crystal  space group  case  functional  remark  result
6R-TaSe2  -  As_Se (site 1 of 4), site fraction 1/16  HISS  doubtful: the cells may differ in a second way, such as a distortion that only some of them made, so their differences needn't come from the stated change  density of states N(E) averaged over approximately EF ± 0.4 eV 0.380 states/eV per atom
IrGeP  Pmn21  neutral Ge vacancy, 24-atom cell, from the pure elements  r2SCAN  -  E_form 2.7 eV